cubic Rh (Fm-3m), uniaxial strain ⊥ (110), zero transverse strain by DFT (r2SCAN) -> longitudinal modulus (at small strain) 521 GPa
cubic SiC (F-43m), uniaxial strain ⊥ (110), zero transverse strain by DFT (r2SCAN) -> longitudinal modulus (at small strain) 537 GPa